detailed balance with unit sticking on optB88-vdW//rev-vdW-DF2 gives Ti(N(CH₃)₂)4* on Al-terminated Al₃Ti(110) (remark: the same calculation in rev-vdW-DF2 missed its lab check on binding energies) a log10 of the desorption rate constant in s⁻¹ at 200 °C of 6.6, a log10 of the desorption rate constant in s⁻¹ at 300 °C of 9.5 and a log10 of the desorption rate constant in s⁻¹ at 400 °C of 11.4. detailed balance with unit sticking on rev-vdW-DF2 predicts that SiH₃Br(ads) on Mo₃Si(110) with Si termination (remark: this method missed its lab check on binding energies; some starts fell apart, so it may be short-lived) has a log10 of the desorption rate constant in s⁻¹ at 200 °C of -0.1, a log10 of the desorption rate constant in s⁻¹ at 300 °C of 2.8 and a log10 of the desorption rate constant in s⁻¹ at 400 °C of 4.9.